Computed values

Compound  Space group  Case  Functional  Remark  Result
SnGe₅N₈  Pm  -  GGA-PBEsol  -  density 5.411 g/cm³; mean distance to the nearest neighbour 1.851 Å; lattice constant a 8.105 Å; lattice constant b 3.139 Å; lattice constant c 8.201 Å; β of the conventional cell 119.1 °
Mo₂SSe₃  P3m1  neutral Mo monovacancy (next to 3 S and 3 Se), 24-atom supercell  HSEsol  doubtful: the moment doesn't fit the electron count, so bands are partly filled on this k-mesh  calculated gap between filled and empty levels 0.000 eV; net spin moment of the cell 1.5 μB; largest spin moment on one atom 0.286 μB
Mg₂SnGeO₆  R3  -  GGA-PBEsol  -  mean electron effective mass 0.32 electron masses
monoclinic InGaO₃  C2/m  (100) surface plane, d_slab = 19.1 Å  LDA  -  electron affinity 5.3 eV
MnS (manganese sulfide)  Fm-3m  (001) surface plane, d_slab = 12.4 Å  LDA (VWN)  not the ground state  calculated band gap 0.0 eV
La2BC3  Amm2  -  SevenNet-0 (machine-learned potential)  doubtful: the cell and its end members may not have kept one structure  energy of mixing from LaC2 and LaB2 in the I4/mmm structure -49.81 meV/atom
InBP₂  P3m1  -  r2SCAN+D3(BJ)  -  density of states within about 0.4 eV of the Fermi level 0.078 states/eV per atom
HfSi₇C₈  Pm  N substitutional on C (site 6 of 8), 12.5% N doping  revTPSS  -  calculated widest gap near the Fermi level 1.232 eV; calculated gap between filled and empty levels 0.000 eV
tetragonal iron telluride  P4/nmm  ultrathin sheet, 3 layers thick  r2SCAN+rVV10  -  density of states within about 0.2 eV of the Fermi level 0.538 states/eV per atom; spin polarisation near the Fermi level 30.37 %; largest spin moment on one atom 2.600 μB
NbSe₂ (niobium diselenide)  -  ultrathin sheet  GFN1-xTB (tight binding)  -  density of states within about 0.4 eV of the Fermi level 1.103 states/eV per atom
B₂AsSb  P3m1  (11-20) surface plane, d_slab = 7.1 Å  GGA-PBEsol  -  ionization potential 5.0 eV
HgZn₂SeTe₂  P3m1  (11-20) surface plane, d_slab = 8.6 Å  GGA-PBE  doubtful: it includes the strain energy of another functional's geometry  surface energy 0.2 J/m²
VNbO₄  I-4m2  (100) surface plane, d_slab = 7.7 Å  GGA-PBEsol  -  surface energy 0.8 J/m²
Cu₂Sb (dicopper antimonide)  P4/nmm  Ge substitutional on Sb, site fraction 1/8  AM05  -  density of states within about 0.4 eV of the Fermi level 0.301 states/eV per atom
CaF2-type cobalt disilicide  -  Ga substitutional on Si, site fraction 1/16  r2SCAN+SOC  -  substitution energy 0.8 eV
TiNiGeV  Pmn2₁  (100) surface plane, d_slab = 6.3 Å  optB86b-vdW  -  work function 4.6 eV